Simulation summary

titanium chromium nitride Ti$_3$Cr$_2$N$_5$ (Immm), (001) facet, 7.3-Å-thick slab | PET-OMat-S (machine-learned potential) | surface energy σ: 2.31 J/m2
Co-Pd compound Co$_5$Pd (P4/mmm), Cu$_\text{Co}$ (site 3 of 3), with 20% copper | DFT-PBEsol | mean density of states in a window of roughly ±0.4 eV centred on E$_F$: 0.933 states/eV per atom | spin polarization ratio near the Fermi energy: -61.15 % | total spin magnetic moment of the cell: 6.937 Bohr magnetons | largest atomic spin magnetic moment: 1.790 Bohr magnetons
Au-Ag-Sn compound Au$_2$Ag$_7$Sn$_3$ (Amm2), Hg$_\text{Au}$, substituted fraction x = 1/6 | HISS (remark: doubtful) | mean density of states in a window of roughly ±0.4 eV centred on E$_F$: 0.267 states/eV per atom
niobium ruthenium phosphide NbRuP (Pnma), (001) facet, 3.6-Å-thick slab | BEEF-vdW | WF: 4.26 eV
Sr-Au-Bi compound SrAuBi$_2$ (P4/nmm) | DFT-PBEsol | mean density of states in a window of roughly ±0.2 eV centred on E$_F$: 0.526 states/eV per atom
Sc-Ru-Sn compound Sc$_6$Ru$_5$Sn (C2/m), Lu$_\text{Sc}$ (9-fold site), substituted fraction x = 1/12 | MS1 | mean density of states in a window of roughly ±0.4 eV centred on E$_F$: 0.413 states/eV per atom
ZnTa2O6 (Imm2) | DFT-PBEsol | hole conductivity effective mass (directional harmonic mean): 1.553 m_e | modulus of rigidity (Hill average): 80.35 GPa | E$_{VRH}$: 210.6 GPa | ν (Hill average): 0.310 | longitudinal sound velocity v$_l$ (polycrystalline): 6.031 km s⁻¹
magnesium zinc oxide Mg$_2$ZnO$_3$ (Cmmm), (010) facet, 19.1-Å-thick slab | r2SCAN-L (remark: doubtful: it includes the strain energy of another functional's geometry) | surface energy σ: 0.90 J/m2
VCo6Ge (P4/mmm), neutral V vacancy, 32-atom cell | DFT-PBEsol (remark: doubtful) | mean density of states in a window of roughly ±0.4 eV centred on E$_F$: 1.317 states/eV per atom | spin polarization ratio near the Fermi energy: -47.32 % | total spin magnetic moment of the cell: 23.11 Bohr magnetons | largest atomic spin magnetic moment: 1.475 Bohr magnetons
Ti-Nb-W-Al compound TiNbWAl (P4mm) | r2SCAN+D3(BJ)-ATM | E$_f$: -0.25 eV/atom
molybdenum boride Mo$_3$B$_2$ (P4/mbm), Pt$_\text{Mo}$ (12-fold site), substituted fraction x = 1/18 | DFT-PBEsol (remark: doubtful) | substitutional energy: 0.03 eV
Ba-Sr-Ca compound Ba$_2$Sr$_3$Ca$_4$ (C2/m), (001) facet, 8.6-Å-thick slab | DFT-PBEsol | surface energy σ: 0.44 J/m2
Co-Ag compound CoAg (R-3m), Ru$_\text{Co}$, substituted fraction x = 1/16 | DFT-PBEsol | unit-cell edge length a: 2.673 Å | lattice constant c: 13.41 Å | avg. dopant–NN distance (12 neighbors): 2.722 Å | change in cell volume per atom: 0.784 %
La2Ir2Ni (C2/m), neutral Ir vacancy, 30-atom cell, from the pure elements | DFT-r2SCAN | ΔE$_f$: 1.96 eV
La2Pd2Au3 (C2/m), neutral Pd-on-Au antisite (12-fold site), 28-atom cell, from the pure elements | r2SCAN+D3(BJ) | ΔE$_f$: 0.10 eV
Li-Ir-Sn compound LiIrSn$_4$ (Fmmm), Ag$_\text{Li}$, substituted fraction x = 1/4 | DFT-r2SCAN | mean density of states in a window of roughly ±0.4 eV centred on E$_F$: 0.220 states/eV per atom
Mg-La-Al compound MgLa$_2$Al$_7$ (P-4m2) | DFT (LDA) | mean density of states in a window of roughly ±0.4 eV centred on E$_F$: 0.474 states/eV per atom
Y4Ir2Pd (R-3m), (10-11) surface, 12.3 Å film | DFT-PBEsol | theoretical bandgap energy: 0.00 eV
lanthanum copper platinum germanide La$_2$Cu$_3$PtGe$_4$ (P-4m2) | r2SCAN+D3(BJ) | mean density of states in a window of roughly ±0.4 eV centred on E$_F$: 0.398 states/eV per atom
Ga2Se3 (C2/m), sheet, 1 layer | HSE06+D3(BJ) | ionization potential: 5.70 eV
AsC$_2$SnTa$_4$ (P-6m2), (11-20) facet, 8.1-Å-thick slab | r2SCAN+SOC (remark: doubtful) | mean density of states in a window of roughly ±0.2 eV centred on E$_F$: 0.479 states/eV per atom
AsBiLa$_2$ (R-3m), S$_\text{Bi}$, substituted fraction x = 1/7 | DFT-HSE06 (remark: doubtful: the average over energy may be far from the value at the Fermi level itself, and can even change the other way) | mean density of states in a window of roughly ±0.4 eV centred on E$_F$: 0.139 states/eV per atom
sodium aluminum fluoride Na$_2$AlF$_5$ (C2/m) | DFT-PBEsol (remark: doubtful: it relaxed to a cell whose proportions differ from the given one's by over 8%) | V/N: 12.3 Å³ per atom
manganese nickel silicide Mn$_2$Ni$_3$Si (P6$_3$/mmc), Al$_\text{Si}$, substituted fraction x = 1/6 | DFT-r2SCAN | substitutional energy: 0.51 eV